Calculated properties

Compound & Space group & Case & Functional & Remark & Result \\
\hline
Zr$_4$C$_3$ & Cmmm & - & GGA-PBEsol & - & density of electronic states g(E) within roughly 0.4 eV on either side of the Fermi level 0.428 states/eV per atom \\
BaZnIn$_3$ & I4mm & neutral In$_{\mathrm{Ba}}$, 25 atoms per supercell & HSE & - & density of electronic states g(E) within roughly 0.4 eV on either side of the Fermi level 0.342 states/eV per atom \\
HfTi4NbN6 & P3m1 & neutral N vacancy (site 5 of 6), 48-atom cell & vdW-DF3-opt2 & - & density of electronic states g(E) within roughly 0.4 eV on either side of the Fermi level 0.419 states/eV per atom \\
CuAuSn & I4/mmm & - & r2SCAN+SOC & - & density of electronic states g(E) within roughly 0.4 eV on either side of the Fermi level 0.289 states/eV per atom \\
MgPtTe & F$\bar{4}$3m & neutral Vac$_{\mathrm{Mg}}$, 24 atoms per supercell & LAK & - & density of electronic states g(E) within roughly 0.4 eV on either side of the Fermi level 0.161 states/eV per atom \\
YPd5Te & P4/mmm & neutral Y interstitial, 28-atom cell & GGA-PBEsol & - & density of electronic states g(E) within roughly 0.4 eV on either side of the Fermi level 0.372 states/eV per atom \\
Pd$_6$SnTe$_2$ & P$\bar{6}$2m & - & HSE & - & density of electronic states g(E) within roughly 0.4 eV on either side of the Fermi level 0.366 states/eV per atom \\
IrRhNi$_2$ & I$\bar{4}$m2 & Au$_{\mathrm{Rh}}$, 1 out of 9 & r²SCAN & - & density of electronic states g(E) within roughly 0.4 eV on either side of the Fermi level 1.320 states/eV per atom \\
Sc$_2$VPt$_9$ & P4/mmm & neutral C$_{\mathrm{i}}$, 24 atoms per supercell & TASK & - & density of electronic states g(E) within roughly 0.4 eV on either side of the Fermi level 0.543 states/eV per atom; degree of spin polarisation around E$_F$ 34.71 %; highest spin moment of any atom 1.521 μ_B \\
Co2GaGe & Fm-3m & neutral Ge-on-Co antisite, 32-atom cell & GGA-PBEsol & - & density of electronic states g(E) within roughly 0.4 eV on either side of the Fermi level 0.580 states/eV per atom; degree of spin polarisation around E$_F$ -5.02 %; total spin magnetic moment of the cell 8.441 μ_B; highest spin moment of any atom 0.637 μ_B \\
Sr$_2$Ag$_2$PBi & P3m1 & neutral Ag$_{\mathrm{Bi}}$, 24 atoms per supercell & r2SCAN+SOC & - & density of electronic states g(E) within roughly 0.4 eV on either side of the Fermi level 0.245 states/eV per atom \\
Ag$_{12}$InSn$_3$ & P4/mmm & neutral Vac$_{\mathrm{Sn}}$ (site 1 of 2), 32 atoms per supercell & HSE & doubtful & density of electronic states g(E) within roughly 0.4 eV on either side of the Fermi level 0.286 states/eV per atom \\
Y$_4$Rh$_3$Au & P4/mmm & neutral Vac$_{\mathrm{Rh}}$ (site 1 of 2), 32 atoms per supercell & vdW-DF2 & - & density of electronic states g(E) within roughly 0.4 eV on either side of the Fermi level 0.634 states/eV per atom \\
IrCo$_5$Al$_6$ & C2/m & Cu$_{\mathrm{Co}}$ (site 1 of 3), 1 out of 15 & WC & - & density of electronic states g(E) within roughly 0.4 eV on either side of the Fermi level 0.480 states/eV per atom \\
In$_5$Bi$_2$Te & Fmm2 & neutral Bi$_{\mathrm{Te}}$, 32 atoms per supercell & MS0 & - & density of electronic states g(E) within roughly 0.4 eV on either side of the Fermi level 0.429 states/eV per atom \\
Pt$_2$Bi$_3$Te & P$\bar{3}$ & - & rev-vdW-DF2 & - & density of electronic states g(E) within roughly 0.4 eV on either side of the Fermi level 0.456 states/eV per atom \\